We ran vdW-DF2 on an isolated sheet of orthorhombic TaMoSe4 in #51 (3L) and found that its electronic DOS in a window of about ±0.2 eV centered on the Fermi energy is 0.622 states/eV per atom.
When neutral Ni(Mg) (site 1 of 3) in rhombohedral Mg5Ni3O8 in #166 (simulation box of 32 atoms) is calculated with PBEsol (remark: doubtful: two programs disagree under PBEsol), the total spin moment m_s of the cell is 14 μ_B.
We ran r2SCAN on rhombohedral Pt2Cu2Al in #166 and found that its electronic DOS in a window of about ±0.4 eV centered on the Fermi energy is 0.533 states/eV per atom.
We ran SevenNet-0 (machine-learned potential) on Pb(Zn) in wurtzite ZnSe in #186 (substituted fraction x = 1/18) and found that its energy of substitution is 1.22 eV.